{"formula": "the aqueous cleavage of the Si-N bond of Si(NH2)-NH at a corner of the cage Si4(NH)6, whose other corners bear H (a cluster model of silicon nitride) by water", "case": "3 further explicit waters, in pure water, associative path", "xc": "LC-ωPBE-D3(BJ)/SMD//B3LYP-D4", "remark": "this method missed its lab check; ωB97M-V's Si-N barriers are far below those from measured etch rates", "effective activation Gibbs energy at 25 °C (maximum rise above the lowest preceding minimum, reactants included) [kJ mol⁻¹]": 74.7, "log10(k_Eyring/s⁻¹) per bond at 25 °C in pure water": -0.3}
{"formula": "the aqueous cleavage of the Si-Br bond of SiH(SiH3)2-Br (a cluster model of silicon after a halogen's etch) by OH⁻", "case": "3 further explicit waters, etchant at 1 mol/L, direct path with no adduct", "xc": "LC-ωPBE-D3(BJ)/SMD//B3LYP-D4", "remark": "this method missed its lab check; rough, as its top isn't a saddle", "effective activation Gibbs energy at 25 °C (maximum rise above the lowest preceding minimum, reactants included) [kJ mol⁻¹]": 37.5, "log10(k_Eyring/s⁻¹) per bond at 25 °C with 1 mol/L etchant": 6.2}
{"formula": "hydrolysis of the Si–C bond in Si(OH)3-CH2SiH3 (a cluster model of SiC or SiCO) by water in aqueous solution", "case": "4 further explicit waters, in pure water, an alternative to the lowest path found, dissociative path", "xc": "LC-ωPBE-D3(BJ)/SMD//B3LYP-D4", "remark": "this method missed its lab check; rough, as a constrained structure stands in for a saddle", "effective activation Gibbs energy at 25 °C (maximum rise above the lowest preceding minimum, reactants included) [kJ mol⁻¹]": 204.7}
{"formula": "Si–Si oxidation reaction between the HO2⁻ anion and the SiH2(OH)–SiH2F molecular cluster model of silicon in water", "case": "reactants plus 3 explicit H2O, etchant conc. 1 M, multistep oxidative route", "xc": "ωB97M-V/SMD//B3LYP-D4", "remark": "this method missed its lab check", "effective activation Gibbs energy at 25 °C (maximum rise above the lowest preceding minimum, reactants included) [kJ mol⁻¹]": 27.8, "log10(k_Eyring/s⁻¹) per bond at 25 °C with 1 mol/L etchant": 7.9}
{"formula": "aqueous cleavage of the Si-N bond of Si(OSi(OH)3)(OH)2-NHSiH3 (a cluster model of nitride with silica on it) by water", "case": "alternative associative route rather than the lowest found, in neat water with 3 additional explicit waters", "xc": "ωB97M-V/SMD//B3LYP-D4", "remark": "this method missed its lab check; ωB97M-V's Si-N barriers are far below those from measured etch rates", "effective activation Gibbs energy at 25 °C (maximum rise above the lowest preceding minimum, reactants included) [kJ mol⁻¹]": 80.5}
{"formula": "HF2⁻-induced Si–C bond scission in SiF3–CH3 (low-k OSG cluster model) in aqueous solution", "case": "no further explicit waters, etchant at 1 mol/L, associative path", "xc": "ωB97M-V/SMD//B3LYP-D4", "remark": "this method missed its lab check; with so few waters the separated reactants lie too high, so the etchant seems too reactive", "effective activation Gibbs energy at 25 °C (maximum rise above the lowest preceding minimum, reactants included) [kJ mol⁻¹]": 114.1, "log10(k_Eyring/s⁻¹) per bond at 25 °C with 1 mol/L etchant": -7.2, "log k2 (Eyring, per bond, k2 in M⁻¹ s⁻¹, 25 °C, infinite dilution)": -5.4}
{"formula": "the aqueous cleavage of the Ge-Si bond of GeH(OH)2-SiH3 (a cluster model of SiGe) by HF", "case": "3 further explicit waters, etchant at 1 mol/L, associative path", "xc": "PBE0-D3(BJ)/SMD//B3LYP-D4", "remark": "this method missed its lab check; ωB97M-V's barriers for Ge and SiGe are far above those from measured etch rates", "effective activation Gibbs energy at 25 °C (maximum rise above the lowest preceding minimum, reactants included) [kJ mol⁻¹]": 150.9, "log10(k_Eyring/s⁻¹) per bond at 25 °C with 1 mol/L etchant": -13.6}
{"formula": "oxidation of the Si–Sn bond in the SiGeSn cluster model Si(OH)3-SnH3 by HO2⁻ in water", "case": "reactants plus 3 explicit H2O, etchant conc. 1 M, multistep oxidative route", "xc": "PBE0-D3(BJ)/SMD//B3LYP-D4", "remark": "this method missed its lab check", "effective activation Gibbs energy at 25 °C (maximum rise above the lowest preceding minimum, reactants included) [kJ mol⁻¹]": 44.5, "log10(k_Eyring/s⁻¹) per bond at 25 °C with 1 mol/L etchant": 5.0}
{"formula": "aqueous-phase H2O2 oxidation of the Si(OH)3-SiH3 cluster model of Si at its Si-Si bond", "case": "reactants plus 6 explicit H2O, etchant conc. 1 M, multistep oxidative route", "xc": "ωB97M-V/C-PCM//B3LYP-D4", "remark": "this method missed its lab check", "effective activation Gibbs energy at 25 °C (maximum rise above the lowest preceding minimum, reactants included) [kJ mol⁻¹]": 99.1, "log10(k_Eyring/s⁻¹) per bond at 25 °C with 1 mol/L etchant": -4.6}
{"formula": "aqueous SiH(GeH3)2-GeH3 + F⁻ reaction (Si–Ge cleavage, SiGe cluster model)", "case": "1 M etchant, 3 more waters treated explicitly, associative channel", "xc": "LC-ωPBE-D3(BJ)/SMD//B3LYP-D4", "remark": "this method missed its lab check; ωB97M-V's barriers for Ge and SiGe are far above those from measured etch rates", "effective activation Gibbs energy at 25 °C (maximum rise above the lowest preceding minimum, reactants included) [kJ mol⁻¹]": 112.6, "log10(k_Eyring/s⁻¹) per bond at 25 °C with 1 mol/L etchant": -6.9}
{"formula": "aqueous oxidation of the Si-H bond of Si(SiH3)(CH3)(OH)-H (a cluster model of silicon with carbon) by HO2⁻", "case": "reactants plus 3 explicit H2O, etchant conc. 1 M, multistep oxidative route", "xc": "PBE0-D3(BJ)/SMD//B3LYP-D4", "remark": "this method missed its lab check", "effective activation Gibbs energy at 25 °C (maximum rise above the lowest preceding minimum, reactants included) [kJ mol⁻¹]": 59.5, "log10(k_Eyring/s⁻¹) per bond at 25 °C with 1 mol/L etchant": 2.4}
{"formula": "aqueous cleavage of the Si-O bond of Si(SiH3)3-OH (a cluster model of silicon) by HF with H3O⁺", "case": "3 additional explicit water molecules, 1 M preassociated etchant, direct pathway without adduct formation", "xc": "LC-ωPBE-D3(BJ)/SMD//B3LYP-D4", "remark": "this method missed its lab check", "effective activation Gibbs energy at 25 °C (maximum rise above the lowest preceding minimum, reactants included) [kJ mol⁻¹]": 47.7, "log10 of the Eyring rate constant per bond (s⁻¹) at 25 °C and 1 M preassociated etchant": 4.4}
{"formula": "the aqueous cleavage of the Ga-O bond of Ga(OH)2(H2O)-OZn(OH)(H2O)2 (a cluster model of an oxide of In, Ga, Zn or Sn, such as IGZO or ITO) by acid hydrolysis with H3O⁺", "case": "3 further explicit waters, etchant at 1 mol/L, hydrolysis", "xc": "ωB97M-V/C-PCM//B3LYP-D4", "remark": "this method missed its lab check; the metal has fewer neighbors than in many solids, so may react far more easily than its film; the metal may hold too few waters; ωB97M-V's barriers on metals are below measured ones; forms with a further bridge, which can be much lower, were left out", "effective activation Gibbs energy at 25 °C (maximum rise above the lowest preceding minimum, reactants included) [kJ mol⁻¹]": 76.1, "log10(k_Eyring/s⁻¹) per bond at 25 °C with 1 mol/L etchant": -0.5}
{"formula": "the aqueous cleavage of the Hf-O bond of Hf(OH)3-OHf(OH)3 (a cluster model of HfO2) by HF2⁻ with NH4⁺", "case": "3 further explicit waters, etchant at 1 mol/L, its parts already together, a path on which the metal first binds the new group", "xc": "ωB97M-V/C-PCM//B3LYP-D4", "remark": "this method missed its lab check; the metal has fewer neighbors than in many solids, so may react far more easily than its film; the metal may hold too few waters; ωB97M-V's barriers on metals are below measured ones; forms with a further bridge, which can be much lower, were left out", "maximum Gibbs energy rise from the reactants or any on- or off-path minimum to a later transition state at 25 °C [kJ mol⁻¹]": 99.0, "log10 of the Eyring rate constant per bond (s⁻¹) at 25 °C and 1 M preassociated etchant": -4.6}
{"formula": "aqueous cleavage of the Ge-N bond of Ge(OH)3-NHGeH3 (a cluster model of germanium oxynitride) by HCl", "case": "3 additional explicit water molecules, 1 M preassociated etchant, associative pathway", "xc": "ωB97M-V/SMD//B3LYP-D4", "remark": "this method missed its lab check", "effective activation Gibbs energy at 25 °C (maximum rise above the lowest preceding minimum, reactants included) [kJ mol⁻¹]": 39.0, "log10 of the Eyring rate constant per bond (s⁻¹) at 25 °C and 1 M preassociated etchant": 6.0}
{"formula": "the aqueous cleavage of the Al-N bond of Al(OH)2(H2O)-NHAl(OH)2(H2O) (a cluster model of AlN) by HCl", "case": "3 further explicit waters, etchant at 1 mol/L, its parts already together, a path on which the metal first binds the new group", "xc": "ωB97M-V/SMD//B3LYP-D4", "remark": "this method missed its lab check; the metal has fewer neighbors than in many solids, so may react far more easily than its film; the metal may hold too few waters; ωB97M-V's barriers on metals are below measured ones; forms with a further bridge, which can be much lower, were left out", "effective activation Gibbs energy at 25 °C (maximum rise above the lowest preceding minimum, reactants included) [kJ mol⁻¹]": 54.0, "log10 of the Eyring rate constant per bond (s⁻¹) at 25 °C and 1 M preassociated etchant": 3.3}
{"formula": "B–O bond scission by HCl(aq) in the B(OH)2-OSi(OH)3 cluster model of borosilicate glass", "case": "3 additional explicit water molecules, 1 M preassociated etchant, associative pathway", "xc": "r2SCAN-D4/SMD//B3LYP-D4", "remark": "this method missed its lab check", "effective activation Gibbs energy at 25 °C (maximum rise above the lowest preceding minimum, reactants included) [kJ mol⁻¹]": 95.4, "log10 of the Eyring rate constant per bond (s⁻¹) at 25 °C and 1 M preassociated etchant": -3.9}
{"formula": "HF-induced splitting of Si(OH)3-NHCH3 (SiCN model cluster) at its Si–N bond with H3O⁺ as co-reactant under aqueous conditions", "case": "3 additional explicit water molecules, 1 M preassociated etchant, associative pathway", "xc": "ωB97M-V/SMD//B3LYP-D4", "remark": "this method missed its lab check; ωB97M-V's Si-N barriers are far below those from measured etch rates", "effective activation Gibbs energy at 25 °C (maximum rise above the lowest preceding minimum, reactants included) [kJ mol⁻¹]": 36.2, "log10 of the Eyring rate constant per bond (s⁻¹) at 25 °C and 1 M preassociated etchant": 6.4}
{"formula": "reaction of H2SO4 with SiF3–OSi(OH)3 (model compound for SiO2) that cleaves the Si–O linkage in aqueous solution", "case": "explicit solvation by 3 extra waters, 1 molar etchant in preassociated form, associative channel, distinct from the lowest channel identified", "xc": "LC-ωPBE-D3(BJ)/SMD//B3LYP-D4", "remark": "this method missed its lab check; rough, as a constrained structure stands in for a saddle", "effective activation Gibbs energy at 25 °C (maximum rise above the lowest preceding minimum, reactants included) [kJ mol⁻¹]": 60.0}
{"formula": "Si–Si bond rupture in aqueous medium with HF as the etching species (silicon represented by the cluster Si(OH)3–SiH3)", "case": "1 further explicit water, etchant at 1 mol/L, an alternative to the lowest path found, associative path", "xc": "r2SCAN-D4/SMD//B3LYP-D4", "remark": "this method missed its lab check", "effective activation Gibbs energy at 25 °C (maximum rise above the lowest preceding minimum, reactants included) [kJ mol⁻¹]": 96.3}
{"formula": "the aqueous cleavage of the Si-O bond of Si(C3H7)(OH)2-OSiH3 (a cluster model of a low-k film or a silane's monolayer) by water (helped by H3PO4)", "case": "3 further explicit waters, etchant at 1 mol/L, associative path", "xc": "PBE0-D3(BJ)/SMD//B3LYP-D4", "remark": "this method missed its lab check", "effective activation Gibbs energy at 25 °C (maximum rise above the lowest preceding minimum, reactants included) [kJ mol⁻¹]": 91.4, "log10(k_Eyring/s⁻¹) per bond at 25 °C with 1 mol/L etchant": -3.2}
{"formula": "the aqueous cleavage of the Si-H bond of Si(SiH3)(CH3)(OH)-H (a cluster model of silicon with carbon) by F⁻", "case": "3 further explicit waters, etchant at 1 mol/L, an alternative to the lowest path found, associative path", "xc": "ωB97M-V/C-PCM//B3LYP-D4", "remark": "this method missed its lab check", "effective activation Gibbs energy at 25 °C (maximum rise above the lowest preceding minimum, reactants included) [kJ mol⁻¹]": 77.9}
{"formula": "oxidative attack of the HO2⁻ ion in water on the Si–Si bond of SiH2-Si at a (100)-type edge of the hydrogen-terminated Si10 cage model of silicon", "case": "reactants plus 3 explicit H2O, etchant conc. 1 M, multistep oxidative route", "xc": "PBE0-D3(BJ)/SMD//B3LYP-D4", "remark": "this method missed its lab check", "effective activation Gibbs energy at 25 °C (maximum rise above the lowest preceding minimum, reactants included) [kJ mol⁻¹]": 40.7, "log10(k_Eyring/s⁻¹) per bond at 25 °C with 1 mol/L etchant": 5.7}
{"formula": "the aqueous cleavage of the Si-O bond of Si(OH)3-OSiH3 (a cluster model of SiO2) by HF2⁻", "case": "3 further explicit waters, etchant at 1 mol/L, associative path", "xc": "LC-ωPBE-D3(BJ)/SMD//B3LYP-D4", "remark": "this method missed its lab check", "effective activation Gibbs energy at 25 °C (maximum rise above the lowest preceding minimum, reactants included) [kJ mol⁻¹]": 51.4, "log10(k_Eyring/s⁻¹) per bond at 25 °C with 1 mol/L etchant": 3.8}
{"formula": "the aqueous cleavage of the Si-N bond of Si(NH2)2F-NHSiH3 (a cluster model of silicon nitride) by acid hydrolysis with H3O⁺", "case": "2 further explicit waters, etchant at 1 mol/L, an alternative to the lowest path found, associative path", "xc": "ωB97M-V/SMD//B3LYP-D4", "remark": "this method missed its lab check; rough, as a constrained structure stands in for a saddle; ωB97M-V's Si-N barriers are far below those from measured etch rates", "effective activation Gibbs energy at 25 °C (maximum rise above the lowest preceding minimum, reactants included) [kJ mol⁻¹]": 65.1}
{"formula": "aqueous oxidation of the Si-Sb bond of SiH2(OH)-SbH2 (a cluster model of antimony-doped silicon) by HO2⁻", "case": "reactants plus 3 explicit H2O, etchant conc. 1 M, multistep oxidative route", "xc": "ωB97M-V/C-PCM//B3LYP-D4", "remark": "this method missed its lab check", "effective activation Gibbs energy at 25 °C (maximum rise above the lowest preceding minimum, reactants included) [kJ mol⁻¹]": 32.7, "log10(k_Eyring/s⁻¹) per bond at 25 °C with 1 mol/L etchant": 7.1}
{"formula": "OH⁻-mediated Ga–As bond scission in the GaAs model cluster Ga(OH)2(H2O)-AsH2 in water", "case": "1 further explicit water, etchant at 1 mol/L, hydrolysis", "xc": "PBE0-D3(BJ)/SMD//B3LYP-D4", "remark": "this method missed its lab check; the metal has fewer neighbors than in many solids, so may react far more easily than its film; the metal may hold too few waters; with so few waters the separated reactants lie too high, so the etchant seems too reactive; ωB97M-V's barriers on metals are below measured ones", "effective activation Gibbs energy at 25 °C (maximum rise above the lowest preceding minimum, reactants included) [kJ mol⁻¹]": 93.8, "log10(k_Eyring/s⁻¹) per bond at 25 °C with 1 mol/L etchant": -3.6}
{"formula": "the aqueous cleavage of the Si-C bond of Si(CH3)3-CH3 (a cluster model of a low-k organosilicate) by HF", "case": "3 further explicit waters, etchant at 1 mol/L, direct path with no adduct", "xc": "LC-ωPBE-D3(BJ)/SMD//B3LYP-D4", "remark": "this method missed its lab check", "effective activation Gibbs energy at 25 °C (maximum rise above the lowest preceding minimum, reactants included) [kJ mol⁻¹]": 160.5, "log10(k_Eyring/s⁻¹) per bond at 25 °C with 1 mol/L etchant": -15.3}
{"formula": "Sn-O bond-breaking step in wet etching of a tin-oxo resist by aqueous H3PO4 (cluster model Sn(CH3)(OH)2-OSn(OH)2CH3)", "case": "3 additional explicit H₂O, etchant at 1 mol L⁻¹, path starting with binding of the new group at the metal center", "xc": "ωB97M-V/C-PCM//B3LYP-D4", "remark": "this method missed its lab check; the metal has fewer neighbors than in many solids, so may react far more easily than its film; the metal may hold too few waters; ωB97M-V's barriers on metals are below measured ones; forms with a further bridge, which can be much lower, were left out", "maximum Gibbs energy rise from the reactants or any on- or off-path minimum to a later transition state at 25 °C [kJ mol⁻¹]": 22.4, "log10(k_Eyring/s⁻¹) per bond at 25 °C with 1 mol/L etchant": 8.9}
{"formula": "OH⁻-mediated Al–O bond scission in the Al2O3 model cluster AlF2(H2O)-OAl(OH)2(H2O) in water", "case": "hydrolysis reaction, 3 additional explicit waters, etchant concentration 1 mol/L", "xc": "PBE0-D3(BJ)/SMD//B3LYP-D4", "remark": "this method missed its lab check; the metal has fewer neighbors than in many solids, so may react far more easily than its film; the metal may hold too few waters; ωB97M-V's barriers on metals are below measured ones; forms with a further bridge, which can be much lower, were left out", "effective activation Gibbs energy at 25 °C (maximum rise above the lowest preceding minimum, reactants included) [kJ mol⁻¹]": 20.7, "log10(k_Eyring/s⁻¹) per bond at 25 °C with 1 mol/L etchant": 9.2}
{"formula": "Ge-Ge scission by H2O(l) (Ge model cluster: GeH(GeH3)(OH)-GeH3)", "case": "in pure water, 3 extra waters treated explicitly, direct reaction without adduct formation, not the most favorable pathway found", "xc": "ωB97M-V/SMD//B3LYP-D4", "remark": "this method missed its lab check; the vibrations don't confirm a saddle; ωB97M-V's barriers for Ge and SiGe are far above those from measured etch rates", "effective activation Gibbs energy at 25 °C (maximum rise above the lowest preceding minimum, reactants included) [kJ mol⁻¹]": 142.9}
{"formula": "Ge–Cl bond cleavage in Ge(OH)3-Cl by F⁻ in aqueous solution", "case": "1 M etchant, 3 more waters treated explicitly, associative channel", "xc": "DLPNO-CCSD(T)/CBS//B3LYP-D4 plus ωB97M-V/SMD solvation", "remark": "this method missed its lab check", "effective activation Gibbs energy at 25 °C (maximum rise above the lowest preceding minimum, reactants included) [kJ mol⁻¹]": 28.7, "log10(k_Eyring/s⁻¹) per bond at 25 °C with 1 mol/L etchant": 7.8}